First-principles data

With r2SCAN + Kubo-Greenwood on PBEsol geometries, we obtain for non-crystalline Mo45N30O25 (melt-quenched, atoms at rest) (remark: this method missed its lab check on glasses; the true value may be far higher, owing to localization; a learned potential made the glass) a resistivity at 0 K of 350 micro-ohm cm.
Calculations on the reaction of the Ta2O5 model cluster TaO(OH)2-OTaO(OH)2 with two molecules of HF in water that breaks the Ta–O bond (3 further explicit waters, etchant at 1 mol/L, its parts already together, a path on which the metal first binds the new group) with PBE0-D3(BJ)/SMD//B3LYP-D4 (remark: this method missed its lab check; includes the metal's uptake of water; the metal may hold too few waters; forms with a further bridge, which can be much lower, were left out) yield a relative Gibbs energy of IM3 (bond unbroken, new non-aqua ligand on the metal center, separated reactants = 0, 25 °C) of -115.8 kJ mol⁻¹.
Calculations on t-HfO2:Na (P42/nmc) with 6.25% Na on the cation sublattice and 4.69% charge-compensating V_O on the O sublattice (stress-free, one quasi-random Hf30Na2O61 cell) with r2SCAN+rVV10 (remark: not checked against measurements; the tetragonal cell is distorted, and is tetragonal only on average) yield an arithmetic mean of the Voigt and Reuss bulk moduli of 210 GPa and a polycrystalline shear modulus in the Hill approximation of 82 GPa.
Calculations on Al/Ru-terminated RuAl(110) with one Ru atom 2.1 Å below the surface replaced by Ir with rev-vdW-DF2 (remark: this method missed its lab check on pure metals) yield a substitution energy of Ir for Ru relative to bulk Ir and bulk Ru of -0.79 eV and a solute segregation energy (zero at the corresponding site 4.2 Å deep, negative where this site is more stable) of 0.07 eV.